Computed values

SnSi3 (P-4m2), Sn_{Si}^0 (next to 4 Si), 32-atom cell by PBE -> calculated widest gap near the Fermi level 0.395 eV, calculated gap between filled and empty levels 0.395 eV
baddeleyite-type HfO2, (001) face, 5.2 Å film by PBE -> calculated band gap 4.31 eV [experiment: bulk HfO2 (monoclinic, P21/c): band gap 5.8 eV]
Ge3Si3N8 (R3), Bi substituting for Si, 1 in 6 by PBE0 -> calculated widest gap near the Fermi level 1.522 eV, calculated gap between filled and empty levels 0.000 eV
NiCu2Al3, film with its surfaces parallel to the (10-10) planes, about 7 Å thick ({211} on the underlying cubic axes), with Co for the outermost Al by PBEsol -> work function 4.88 eV
hcp Ag (P63/mmc), (11-20) surface, 5.7 Å film by BLYP -> density of states within about 0.2 eV of the Fermi level 0.381 states/eV per atom
Sr2AgAuBi2 (P-6m2), (11-20) face, 9.8 Å film by PBE+D3(BJ) -> electron affinity 3.54 eV
rock-salt TiN (Fm-3m), Zr substituting for Ti, 6.25% Zr by PBEsol -> density of states within about 0.4 eV of the Fermi level 0.389 states/eV per atom
GaAlNAs (P3m1), (11-20) face, 7.0 Å film by PBE -> electron affinity 4.02 eV
Pt2GeSi (P21/m) by r2SCAN -> energy of formation -0.58 eV per atom
Cd3ZnTe3Se (R3m) by PBE -> volume 32.9 Å³ per atom
NiAg (R-3m), (10-10) face, 3.9 Å film by PBEsol -> surface energy 1.56 J/m²
SnPb2Mg3Se6 (C2/m) by PBE0@PBE -> calculated smallest direct gap 1.814 eV
SnReS4 (P-6m2) by LDA -> density of states within about 0.4 eV of the Fermi level 0.351 states/eV per atom
HfWN2 (P-6m2), (11-20) face, 8.9 Å film by PBEsol -> work function 3.77 eV
HfSnPtSe6 (P3m1), Ti substituting for Sn, 1 in 4 by MACE-MPA-0+D3(BJ) (machine-learned potential) -> substitution energy -2.10 eV
RuCo2 (P-3m1) by PBEsol (remark: not the ground state) -> volume 11.5 Å³ per atom